We ran PBE on the (110) surface of ordered CuIn0.5Al1.5 (No. 42) (8.7 Å thick layer) and found that its workfunction is 4.18 eV.

We ran HSE06 on the (100) surface of MgCd2Zn3O6 (C2) (15.2 Å film) and found that its calculated band gap is 2.22 eV.

When the (110) surface of TiSnS4 (No. 74) (10.0 Å thick layer) is calculated with PBE (remark: doubtful: it includes the strain energy of another functional's geometry), the surface energy is 0.26 J m⁻².

We ran r2SCAN on the (001) surface of B20 RhSn (5.1 Å thick layer) and found that its mean nearest-neighbour distance is 2.638 angstrom, its slab thickness between the outermost nuclei is 3.453 angstrom and its minimum atomic pair distance r_min is 2.605 angstrom.

We ran PBE+D4 on rorisite (CaFCl) (P4/nmm) (remark: doubtful) and found that its harmonic mean of the directional hole effective masses is 5.783 m0.

When Ti3MoW2Se12 (P-62m) is calculated with PET-OMat-S (machine-learned potential) (remark: doubtful: it includes the strain energy of another functional's geometry), the mixing energy relative to TiMoSe4 and TiWSe4 in the P-6m2 structure is 0.342 meV/atom.

We ran PBE on an In dopant on a Mg site (InMg) in MgCoGeO4 (No. 74) (1 out of 4) (remark: doubtful) and found that its M_tot per cell is 0.001 μ_B and its largest atomic spin magnetic moment is 2.472 μ_B.

When copper monoxide (No. 131) is calculated with RPBE, the average DOS within approximately ±0.2 eV of the Fermi level is 0.567 states/eV per atom and the Fermi-surface average of v_F is 2.904 10⁵ m/s.

We ran PBE on a neutral Nb-site vacancy (VNb) in niobium diarsenide (No. 139) (27-atom simulation cell) and found that its average DOS within approximately ±0.4 eV of the Fermi level is 0.440 states/eV per atom.

When a P dopant on an O site (PO) (site 2 of 3) in carbon dioxide (No. 46) (P doping level: 12.5%) is calculated with HSE06@PBE, the calculated energy gap between occupied and unoccupied states is 2.426 eV, the M_tot per cell is 1 μ_B and the largest atomic spin magnetic moment is 0.356 μ_B.

When an Al dopant on a Ni site (AlNi) (next to 6 Co, 4 Fe and 2 Ni) in Fe2Co3Ni3 (No. 69) (Al doping level: 16.7%) is calculated with PBEsol, the a-axis length is 7.002 angstrom, the b is 6.902 angstrom, the lattice parameter c is 7.107 angstrom, the average nearest-neighbor distance at the 12-coordinate dopant site is 2.496 angstrom and the volumetric strain based on volume per atom is 1.415 %.

We ran LDA on InVC2 (No. 160) and found that its m_e* is 0.76 m0.

When a C dopant on a N site (CN) (site 1 of 2) in beta-trisilicon tetranitride (1 out of 24) is calculated with PBE (remark: doubtful: it includes the strain energy of another functional's geometry), the substitution energy E_sub is 3.57 eV.

We ran PBEsol on PtAu (No. 187) and found that its formation energy is 0.05 eV/atom.

When MgHgO2 (P3m1) is calculated with MACE-MPA-0+D3(BJ) (machine-learned potential), the volume is 14.6 Å³/atom.

When a neutral Si vacancy (next to 3 Si and 1 Sn) in SnSi3 (R3m) (28-atom cell, Sn-rich) is calculated with PBEsol, the defect formation enthalpy ΔH_f is 1.72 eV.

We ran PBEsol on a neutral H-site vacancy (VH) (site 1 of 2) in tetragonal LiH2N (32-atom simulation cell) and found that its average nearest-neighbor outward relaxation at the defect site is 0.009 angstrom and its maximum atomic displacement in the host lattice is 0.494 angstrom.

When the (110) surface of VAl (No. 123) (3.8 Å thick layer) is calculated with PBEsol (remark: doubtful: it includes the strain energy of another functional's geometry), the surface energy is 1.98 J m⁻².

When a neutral O vacancy (site 3 of 3) in ZnV2O6 (C2) (36-atom cell, from the pure elements) is calculated with PBE, the defect formation enthalpy ΔH_f is 3.85 eV.

When the (11-20) surface of NiCoPd (P3m1) (3.9 Å film) is calculated with PBE, the magnetic moment per atom is 1.06 Bohr magnetons per atom.

When the (110) surface of FePt2Ni (No. 47) (6.5 Å thick layer) is calculated with optB88-vdW (remark: doubtful: it includes the strain energy of another functional's geometry), the surface energy is 2.07 J m⁻².

When the (11-20) surface of CaBe2As2 (No. 164) (11.4 Å thick layer) is calculated with optB86b-vdW, the calculated band gap is 1.05 eV.

We ran PET-OMat-S (machine-learned potential) on CoAgAl2 (No. 123) and found that its compression modulus is 116 GPa.

We ran HSE06@PBE on the (100) surface of AlGaAs2 (P-4m2) (18.3 Å film) and found that its calculated band gap is 1.60 eV.

We ran PBE on zinc tin trioxide (No. 12) and found that its volume is 14.2 Å³/atom.

We ran LDA on InAl3As3Sb (Cm) and found that its formation energy is -0.33 eV/atom.

When HfZr3Se4S4 (No. 5) is calculated with r2SCAN, the volume is 25.3 Å³/atom.

When a neutral Ge-site vacancy (VGe) (site 1 of 4) in ordered Ge0.4Si0.6 (No. 160) (40-atom simulation cell) is calculated with PBE, the average nearest-neighbor outward relaxation at the defect site is -0.216 angstrom and the maximum atomic displacement in the host lattice is 0.464 angstrom.

When a Sb dopant on a Ge site (SbGe) in LiGe2N3 (No. 36) (1 out of 12) is calculated with PBEsol, the M_tot per cell is 0.926 μ_B and the largest atomic spin magnetic moment is 0.165 μ_B.

We ran PBE+D3(BJ) on a Zr dopant on a Hf site (ZrHf) (site 3 of 4) in Hf4S2Se3Te3 (No. 156) (1 out of 12) (remark: doubtful) and found that its average DOS within approximately ±0.4 eV of the Fermi level is 0.202 states/eV per atom.

When a N dopant on a S site (NS) (next to 6 Ge) in a sheet of Sc2Ge2S5 (N doping level: 20%) is calculated with HSE06 (remark: doubtful), the workfunction is 6.57 eV.

When ordered Hf0.75Zr0.25N (No. 8) is calculated with vdW-DF-cx, the calculated band gap is 0.00 eV.